Within HISS, SnS₂ (Pnnm) is found to have a calculated band gap of 0.57 eV. Measurements on SnS2 (CdI2 type, berndtite, P-3m1) find a band gap of 2.2 eV.
Ga₃AlSbAs₃ (Pmm2) was studied in MVS, where its calculated band gap equals 1.51 eV.
Within SOGGA11, Ti3Zn2CuGa6 (C2/m) is found to have a density of states within about 0.4 eV of the Fermi level of 0.366 states/eV per atom and an energy of mixing from TiZnGa2 and TiCuGa2 in the P4/mmm structure of -8.851 meV/atom.
Ca₂AsPS₆ (R3) (-1% isotropic strain within the (0001) plane) was studied in HSE06+D3, where its strain normal to the (0001) plane equals 0.395 %.
MgBeCd₄Se₂Te₄ (C2) (uniaxial strain ε = +2% along [010]) was studied in r2SCAN meta-GGA, where its longest distance from Cd to its first shell of neighbours equals 2.829 Å and its mean transverse strain equals -0.754 %.
wurtzite MgSe (P63mc) (-4.5% biaxial strain in the (10-10) plane) was studied in MN12-SX, where its calculated smallest direct gap equals 3.696 eV. When unstrained MgSe (zincblende, F-43m) is measured, the band gap is 4.0 eV.
In₂Sb₂SeSTe₄ (Cm) was studied in DFT-LDA, where its volume equals 28.4 Å³ per atom.
Within r2SCAN meta-GGA, MgPt (P4/mmm) (remark: without LO-TO splitting) is found to have a highest zone-center phonon frequency of 270 cm⁻¹.